Simulation summary

Calculations on a C atom (in C9H22N3, which has no bond to the surface; bonded to 3 H and C; one of 4 alike) of reacted N,N'-diisopropyl-N'',N''-dimethylguanidine (turned into C9H22N3 (with H from the slab, with no bond to the surface)) on (101)-oriented α-cristobalite SiO2 with a single-silanol surface concentration of 4.9 × 10¹⁴ cm⁻² (adsorbate coverage of 0.61 per nm²) with r²SCAN ΔSCF on r²SCAN+rVV10 geometries (remark: its lab check passed, but had no case like this; other products may be lower) yield an EB(C 1s) (adsorbate-free surface E_vac = 0, calibrated to one experimental line) of 290.85 eV.

With PBEsol ΔSCF on r²SCAN+rVV10 geometries, we obtain for a C atom (in C3H9Si; bonded to 3 H and Si; one of 3 alike) of reacted SiHMe3 (split into C3H9Si (on Ir) and H (on Ir)) on bare Ir(111) (coverage 0.98 per nm²) (remark: its lab check passed, but had no case like this; other products may be lower) an EB(C 1s) (EF = 0, calibrated to one experimental line) of 282.96 eV.

Calculations on a C atom (in CH3S; bonded to 3 H and S) of reacted MeSH (split into CH3S (on Ru) and H (on Ru)) on clean RuAl(110) slab (adsorbate coverage of 1.00 per nm²) with r²SCAN ΔSCF on r²SCAN+rVV10 geometries (remark: its lab check passed, but had no case like this; other products may be lower) yield an EB(C 1s) (EF = 0, calibrated to one experimental line) of 284.43 eV.

With r²SCAN ΔSCF on r²SCAN+rVV10 geometries, we obtain for a C atom (in C9H24HfN3; bonded to 2 H, N and C; one of 3 alike) of the adsorbed product of the step Hf(NEtMe)4 → Hf(NEtMe)3* + NEtMe* on clean TiN(100) slab (adsorbate coverage of 0.86 per nm²) (remark: its lab check passed, but had no case like this; the product may have lower forms; the hole is probably overscreened in this small cell) an EB(C 1s) (EF = 0, calibrated to one experimental line) of 286.74 eV.

Calculations on a C atom (in C6H7; bonded to 3 H and C) of reacted Pt(MeCp)Me3 (split into C8H13Pt (on Si) and CH3 (on Si)) on clean Si(100)-p(2×2) surface with asymmetric dimers (adsorbate coverage of 0.85 per nm²) with PBEsol ΔSCF on r²SCAN+rVV10 geometries (remark: its lab check passed, but had no case like this; other products may be lower) yield an EB(C 1s) (adsorbate-free surface E_vac = 0, calibrated to one experimental line) of 289.98 eV.

With HSE06 ΔSCF on r²SCAN+rVV10 geometries, we obtain for a C atom (bonded to 3 H and C) of gaseous 1-ethylcyclopentadiene (EtCpH) (isolated molecule) an EB(C 1s) (E_vac = 0, calibrated to one experimental line) of 290.52 eV and a C 1s core-level shift with respect to C bound to 4 H atoms in gaseous CH4 of -0.32 eV.

With r²SCAN ΔSCF on r²SCAN+rVV10 geometries, we obtain for a C atom (bonded to 2 F and C, and to O of the surface) of intact adsorbed hexafluorobutadiene on clean α-Al2O3(0001) surface (adsorbate coverage of 0.73 per nm²) (remark: its lab check passed, but had no case like this) an EB(C 1s) (adsorbate-free surface E_vac = 0, calibrated to one experimental line) of 296.72 eV.

Calculations on a C atom (in C10H14CuO4; bonded to 3 H and C, and to Mo of the surface) of the adsorbed product of the step Cu(acac)2 → Cu(acac)* + acac* on Mo(110) (clean surface) (adsorbate coverage of 0.89 per nm²) with PBEsol ΔSCF on r²SCAN+rVV10 geometries (remark: its lab check passed, but had no case like this; the product may have lower forms) yield an EB(C 1s) (EF = 0, calibrated to one experimental line) of 285.04 eV.

Calculations on a C atom (in C2H5; bonded to 3 H and C) of reacted ZnEt2 (split into C2H5Zn (on As) and C2H5 (on Ga)) on clean GaAs(110) slab (adsorbate coverage of 0.74 per nm²) with HSE06 ΔSCF on r²SCAN+rVV10 geometries (remark: its lab check passed, but had no case like this; other products may be lower) yield an EB(C 1s) (adsorbate-free surface E_vac = 0, calibrated to one experimental line) of 289.28 eV.

Calculations on a C atom (bonded to H, C and N; 4.3 Å above the adsorbate-free surface's top heavy atom) of intact adsorbed imidazole on Cu(111) (clean surface) (adsorbate coverage of 1.14 per nm²) with RPBE ΔSCF on r²SCAN+rVV10 geometries (remark: its lab check passed, but had no case like this; the hole is probably overscreened in this small cell; a charge-transfer final state, so the main line may lie higher) yield an EB(C 1s) (EF = 0, calibrated to one experimental line) of 286.19 eV.

Calculations on a C atom (in C14H17Ru; bonded to 2 H and 2 C; one of 2 alike) of the adsorbed product of the step Ru(EtCp)2 → C14H17Ru* + H* (Ru(EtCp)2 dissociates at a C-H bond of an ethyl's CH3) on (0001) face of ruthenium with 25% of its hcp hollows filled by oxygen in a 2×2 superstructure (adsorbate coverage of 0.99 per nm²) with r²SCAN ΔSCF on r²SCAN+rVV10 geometries (remark: its lab check passed, but had no case like this; the product may have lower forms) yield an EB(C 1s) (EF = 0, calibrated to one experimental line) of 284.75 eV.

With PBEsol ΔSCF on r²SCAN+rVV10 geometries, we obtain for a C atom (bonded to O and 3 C) of gaseous 1-methoxy-2-methyl-2-propanol (Hmmp) (molecule in vacuo) an EB(C 1s) (E_vac = 0, calibrated to one experimental line) of 292.18 eV and a C 1s core-level shift with respect to C bound to 4 H atoms in gaseous CH4 of 1.34 eV.

With PBEsol ΔSCF on r²SCAN+rVV10 geometries, we obtain for a C atom (in C4H4S; bonded to H, C and S, and to Co of the surface) of reacted thiophene (rearranged) on Co(0001) (clean surface) (adsorbate coverage of 1.19 per nm²) (remark: its lab check passed, but had no case like this; other products may be lower) an EB(C 1s) (EF = 0, calibrated to one experimental line) of 284.30 eV.

With PBEsol ΔSCF on r²SCAN+rVV10 geometries, we obtain for a C atom (bonded to H, N and 2 C; one of 6 alike) of gaseous tris(N,N'-diisopropylformamidinato)indium (In(iPr-fmd)3) (molecule in vacuo) (remark: its lab check passed, but lacked some of these elements) an EB(C 1s) (E_vac = 0, calibrated to one experimental line) of 290.94 eV and a C 1s core-level shift with respect to C bound to 4 H atoms in gaseous CH4 of 0.10 eV.

With PBEsol ΔSCF on r²SCAN+rVV10 geometries, we obtain for a C atom (bonded to 3 F and C; C-F 1.34 to 1.35 Å, C-C 1.53 Å) of intact adsorbed hexafluoroacetylacetone (enol) on NH2/NH-terminated β-Si3N4(0001) with 6.0 NH2 nm⁻² and 6.0 NH nm⁻² (adsorbate coverage of 0.67 per nm²) (remark: its lab check passed, but had no case like this; at best metastable, as a reacted form is lower; less sure, as electrons probably drifted into a level that the hole pulls down) an EB(C 1s) (adsorbate-free surface E_vac = 0, calibrated to one experimental line) of 295.40 eV.

With HSE06 ΔSCF on r²SCAN+rVV10 geometries, we obtain for a C atom (bonded to 3 H and C; one of 2 alike) of gaseous bis(ethylcyclopentadienyl)ruthenium (Ru(EtCp)2) (molecule in vacuo) (remark: its lab check passed, but lacked some of these elements) an EB(C 1s) (E_vac = 0, calibrated to one experimental line) of 290.28 eV and a C 1s core-level shift with respect to C bound to 4 H atoms in gaseous CH4 of -0.57 eV.